DFT results

Within PBEsol+DMFT, a ScTiAg4(110) slab (P4/mmm) (film 9.7 angstroms in thickness) is found to have a max. long-lived d moment (PM state) of 1.302 μB and a largest instantaneous d-shell moment m_inst of 2.005 μB.